First-principles data

At the r2SCAN level, Ti2MoCr (Pmma) shows a largest atomic moment of 2.96 μB, a magnetisation of 0.00 T and a size of the spin polarisation at Fermi level of 0.00 %. At the r2SCAN level, tetragonal Au₄Cu₂O₃ (P4̄m2, No. 115) shows a largest atomic moment of 0.26 μB, a magnetisation of 0.00 T, a size of the spin polarisation at Fermi level of 0.00 % and a lead of parallel spins over the best other order of -6 meV per magnetic atom. At the HSE06 level, tetragonal GaFe₂O₄ (P4₁22, No. 91) shows a largest atomic moment of 3.81 μB, a magnetisation of 0.16 T and a lead of parallel spins over the best other order of -126 meV per magnetic atom. In experiments on GaFe2O4 (spinel, Fd-3m), the saturation moment per atom is 0.667 μB (slowly cooled). At the r2SCAN level, cubic MnMo₃ (Pm3̄n, No. 223) shows a largest atomic moment of 3.17 μB, a magnetisation of 0.00 T, a size of the spin polarisation at Fermi level of 0.00 % and a lead of parallel spins over the best other order of -132 meV per magnetic atom.